First-principles data

Crystal & Symmetry & Case & Theory & DOS within ~0.4 eV of E$_{F}$ [states/eV per atom] \\
\hline
Pt$_{7}$Ge & #225 & neutral Pt-on-Ge antisite, 32-atom cell & HSE06 & 0.911 \\
L12 NbRu$_{3}$ & - & - & rev-vdW-DF2 & 1.123 \\
V$_{3}$Ru$_{5}$ & #55 & - & HSE06 & 0.317 \\
Sc$_{6}$PtCu$_{5}$ & #65 & neutral Pt-on-Cu antisite (site 1 of 3), 36-atom cell & r2SCAN & 0.642 \\
PtPd9Au2 & P4/mmm & - & PBEsol & 1.488 \\
Mg$_{3}$Sc$_{9}$O$_{2}$ & #164 & substitutional Zn on the Mg site (site 1 of 2), 1 in 6 & HSE12s & 0.698 \\
WPt$_{6}$Cu & #123 & substitutional Au on the Cu site, 1 in 4 & r2SCAN & 0.679 \\
Chevrel-phase YMo$_{6}$S$_{8}$ & - & neutral missing S atom (next to 3 Mo and 1 Y), 30-atom cell & r2SCAN & 0.347 \\
LaYZnAl & #216 & - & TPSS & 0.771 \\
Hf3Zn3N & Fd-3m & Ag substituting for Zn (6-fold site), 1 in 12 & PBEsol & 0.586 \\
Ti3Ir3Si2Ge & P-6 & - & r2SCAN & 0.611 \\
Ta$_{4}$Mo$_{3}$WN$_{4}$ & #107 & - & r²SCAN-L & 0.242 \\